First-principles data

DFT (PBE) run on V5MoSi2 [P42/mcm] finished: magnetic moment per atom = 0.00 Bohr magnetons per atom